Al₂Zr₅Te₂ [Cmce, orthorhombic] by r²SCAN -> bulk resistivity times mean free path along the axis where the product is largest 61.2 ×10⁻¹⁶ Ω m²
MnWTa₄ [P4/mmm, tetragonal] by r²SCAN -> bulk resistivity times mean free path along the axis where the product is largest 17.4 ×10⁻¹⁶ Ω m²
LaHfRh2 [Cmcm] by r²SCAN -> bulk resistivity times mean free path along the axis where the product is largest 41.7 ×10⁻¹⁶ Ω m²
Mg8Sn2Bi [C2/m] by r²SCAN -> bulk resistivity times mean free path along the axis where the product is largest 25.1 ×10⁻¹⁶ Ω m²
Sc2Mg3Cu4 [P-3m1] by r²SCAN -> bulk resistivity times mean free path along the axis where the product is largest 12.0 ×10⁻¹⁶ Ω m²
In₂Zr₃Hf₃ [Pmmm, orthorhombic] by r²SCAN -> bulk resistivity times mean free path along the axis where the product is largest 17.3 ×10⁻¹⁶ Ω m²
YRhH3 [Cmcm] by r²SCAN -> bulk resistivity times mean free path along the axis where the product is largest 952 ×10⁻¹⁶ Ω m²
AuPdCs₂Br₆ [I4/mmm, tetragonal] by r2SCAN+rVV10 -> bulk resistivity times mean free path along the axis where the product is largest 164 ×10⁻¹⁶ Ω m²